Simulation summary

crystal; symmetry; system; method; remark; electron work function [eV]; measured
Ta5Mo2; R-3m, no. 166; (0001) facet, 19.5 Å thick layer; HISS; -; 3.56; -
Pt6Zn8Al; R-3, no. 148; (10-11) facet, 11.7 Å thick layer; HSE; -; 4.48; -
Ti2NbSn; Cmcm, no. 63; (0 1 0) facet, 9.6 Å thick layer; DFT-LDA; -; 4.41; -
LaTi2Ga4; -; (100) thin film, thickness t ≈ 14 Å (ordered-cell indices), Zn substitution at the outermost Ga sites; HSE; -; 4.36; -
MgPd5Zn2; I4/mmm, no. 139; (1 0 0) facet, 4.1 Å thick layer; r²SCAN; -; 4.47; -
SrAu5Zn; I-4m2, no. 119; (1 0 0) facet, 10.7 Å thick layer; r²SCAN; -; 4.51; -
Mg2Zn3Al2; -; (010) film, about 10 Å thick (on the ordered crystal's own axes), with Hg for the outermost Mg; GGA-PBEsol; -; 4.52; -
Ni3Sn2; R-3m, no. 166; (10-11) facet, 8.8 Å thick layer; r²SCAN; -; 4.48; -
Ca2Zn3Al; Cm, no. 8; (0 1 0) facet, 6.7 Å thick layer; SOGGA; -; 3.62; -
TaCu; P4/nmm, no. 129; (0 0 1) facet, 15.1 Å thick layer; r²SCAN+SOC; -; 5.10; -
Sc5IrNi4; P4/mmm, no. 123; (1 0 1) facet, 9.2 Å thick layer; vdW-DF-cx; -; 2.92; -
Cr2B; I4/mcm, no. 140; (1 0 0) facet, 7.6 Å thick layer; r²SCAN; doubtful; 3.76; Cr2B (phase not stated): work function = 2.58 eV (298 K)
Ti2VSe6; C2/m; sheet, 1 layer; optB88-vdW; -; 5.73; -
Ga2SnBi2; I4/mmm, no. 139; (1 0 1) facet, 3.7 Å thick layer; PBEsol+D3; -; 4.30; -
Y6BiSe5; C2/m, no. 12; (0 1 0) facet, 12.3 Å thick layer; DFT-LDA; -; 3.10; -
Sc3SbSe2; C2/c, no. 15; (0 1 0) facet, 11.7 Å thick layer; HSE; -; 3.63; -